Computed values

Q: What does r²SCAN+rVV10 shifted to the HSE06 gap give for orthorhombic Ca₂SnSe₃ (Immm, no. 71)?
A: The direct absorption at 589 nm is 38 per μm.

Q: What does r²SCAN+rVV10 shifted to the HSE06 gap give for monoclinic KAuTe₃ (C2/c, no. 15)?
A: The direct absorption at 589 nm is 33 per μm.

Task: estimate the r²SCAN+rVV10 shifted to the HSE06 gap result for triclinic C₁₈H₁₀Cl₂O₂S₂ (P1̄, no. 2).
Answer: direct absorption at 589 nm 20 per μm

Task: estimate the r²SCAN+rVV10 shifted to the HSE06 gap result for monoclinic Ag₂SiF₇ (C2/c, no. 15).
Answer: direct absorption at 589 nm 15 per μm

Task: estimate the r²SCAN shifted to the HSE06 gap result for monoclinic Mg₂VN₃ (C2/c, no. 15).
Answer: direct absorption at 589 nm 5.6 per μm

Task: estimate the r²SCAN shifted to the HSE06 gap result for monoclinic La₂ZnRhO₆ (P2₁/c, no. 14).
Answer: direct absorption at 589 nm 11 per μm

Task: estimate the r²SCAN+rVV10 shifted to the HSE06 gap result for monoclinic technetium trichloride (C2/m, no. 12).
Answer: direct absorption at 589 nm 31 per μm

Task: estimate the r²SCAN+rVV10 shifted to the HSE06 gap result for monoclinic AgBIF₄ (C2/m, no. 12).
Answer: direct absorption at 589 nm 6.5 per μm

Q: What does r²SCAN shifted to the HSE06 gap give for monoclinic La₃BiO₃ (C2/m, no. 12)?
A: The direct absorption at 589 nm is 9.4 per μm.

Q: What does r²SCAN+rVV10 shifted to the HSE06 gap give for triclinic AgPS₄ (P1̄, no. 2)?
A: The direct absorption at 589 nm is 18 per μm.

Task: estimate the r²SCAN shifted to the HSE06 gap result for Ca3TaN3 (Cmcm).
Answer: direct absorption at 589 nm 20 per μm

Task: estimate the r²SCAN+rVV10 shifted to the HSE06 gap result for trigonal ordered MoSe₀.₅S₁.₅ (P3m1, no. 156).
Answer: direct absorption at 589 nm 8.1 per μm

Task: estimate the r²SCAN+rVV10 shifted to the HSE06 gap result for triclinic C₂₀H₁₈N₂O₆ (P1̄, no. 2).
Answer: direct absorption at 589 nm 7.4 per μm

Task: estimate the r²SCAN+rVV10 shifted to the HSE06 gap result for trigonal HgNp(SO₄)₂ (P3̄m1, no. 164).
Answer: direct absorption at 589 nm 4.9 per μm

Q: What does r²SCAN shifted to the HSE06 gap give for monoclinic Na₃Pb₂NbS₆ (C2/m, no. 12)?
A: The direct absorption at 589 nm is 27 per μm.

Q: What does r²SCAN shifted to the HSE06 gap give for monoclinic KCu(SO₄)₂ (C2/m, no. 12)?
A: The direct absorption at 589 nm is 20 per μm.

Task: estimate the r²SCAN+U shifted to the HSE06 gap result for monoclinic Sr₄TiMo₃O₁₂ (P2/m, no. 10).
Answer: direct absorption at 589 nm 9.6 per μm

Q: What does r²SCAN shifted to the HSE06 gap give for monoclinic Na₃Ag₂SbO₆ (C2/m, no. 12)?
A: The direct absorption at 589 nm is 20 per μm.

Task: estimate the r²SCAN+rVV10 shifted to the HSE06 gap result for rhombohedral Rb₄CdSb₂ (R3̄m, no. 166).
Answer: direct absorption at 589 nm 3.8 per μm

Task: estimate the r²SCAN+rVV10 shifted to the HSE06 gap result for monoclinic Tl₂AuBr₅ (C2/m, no. 12).
Answer: direct absorption at 589 nm 34 per μm

Task: estimate the r²SCAN shifted to the HSE06 gap + SOC result for hexagonal lead sulfide (P6₃/mmc, no. 194).
Answer: direct absorption at 589 nm 14 per μm

Q: What does r²SCAN+rVV10 shifted to the HSE06 gap give for OsOBrCl (Imm2)?
A: The direct absorption at 589 nm is 96 per μm and the efficiency of an ideal solar cell 0.5 μm thick by direct absorption is 24.5 %.

Task: estimate the r²SCAN+rVV10 shifted to the HSE06 gap result for Ga2Te5 (C2/m).
Answer: direct absorption at 589 nm 16 per μm and efficiency of an ideal solar cell 0.5 μm thick by direct absorption 17.2 %

Q: What does r²SCAN+rVV10 shifted to the HSE06 gap give for orthorhombic Ta₃I₇ (Cmce, no. 64)?
A: The direct absorption at 589 nm is 18 per μm.

Task: estimate the r²SCAN+rVV10 shifted to the HSE06 gap result for K2Sb2TeS3 (P1).
Answer: direct absorption at 589 nm 15 per μm and efficiency of an ideal solar cell 0.5 μm thick by direct absorption 23.4 %

Q: What does r²SCAN shifted to the HSE06 gap give for orthorhombic RbInH₂ (Cmcm, no. 63)?
A: The direct absorption at 589 nm is 17 per μm.

Q: What does r²SCAN+rVV10 shifted to the HSE06 gap give for orthorhombic RbKPtP₂ (Cmcm, no. 63)?
A: The direct absorption at 589 nm is 18 per μm.

Q: What does r²SCAN+rVV10 shifted to the HSE06 gap give for monoclinic TlCuBr₅ (C2/c, no. 15)?
A: The direct absorption at 589 nm is 29 per μm.

Task: estimate the r²SCAN+rVV10 shifted to the HSE06 gap result for triclinic Bi₃Te₂Cl₁₀ (P1̄, no. 2).
Answer: direct absorption at 589 nm 12 per μm

Task: estimate the r²SCAN shifted to the HSE06 gap result for monoclinic K₂Ni₂NpS₄ (C2/m, no. 12).
Answer: direct absorption at 589 nm 22 per μm

Task: estimate the r²SCAN+U shifted to the HSE06 gap result for triclinic Na₂LiNiCl₆ (P1, no. 1).
Answer: direct absorption at 589 nm 18 per μm

Q: What does r²SCAN shifted to the HSE06 gap + SOC give for trigonal CsHgIrF₆ (P312, no. 149)?
A: The direct absorption at 589 nm is 5.0 per μm.